DFT results

## O vacancy with added H near the interface of monoclinic HfO2(001) on amorphous SiO2, z = 0.7 Å into m-HfO2, with z = 0 at interface 1
DFT-r2SCAN results
remark: one site in one model; the defect moves or rebonds away from this site; the passivant doesn't stay bonded at the defect; includes a wider rearrangement of the stack; its depth differs with its charge; not checked against measurements
passivation reaction energy (negative if exothermic) exchanging atoms with H2 molecules (Fermi level at mid-gap of monoclinic HfO2): -0.01 eV

## monoclinic HfO2 (space group P2_1/c), Ba at the Hf position neighboring S at the O position, 0 charge state, on the oxygen site with 3 hafnium neighbors between 2.04 and 2.14 Å
DFT-r2SCAN results
remark: such values missed their lab check
initial-state chemical shift of the oxygen 1s binding energy, referenced to the perfect lattice, for the atom with the higher value of 2 distinct kinds lying 3.2 Å from the centre of the defect: 0.24 eV
O 1s EB(defective) − EB(pristine) in the initial-state picture for an atom 3.4 Å from the defect centre: -0.17 eV
O 1s EB(defective) − EB(pristine) in the initial-state picture for an atom 3.5 Å from the defect centre: 0.47 eV
O 1s EB(defective) − EB(pristine) in the initial-state picture for an atom 3.7 Å from the defect centre: -0.35 eV
O 1s EB(defective) − EB(pristine) in the initial-state picture for an atom 3.9 Å from the defect centre: -0.33 eV
O 1s EB(defective) − EB(pristine) in the initial-state picture for an atom 4.3 Å from the defect centre: 0.42 eV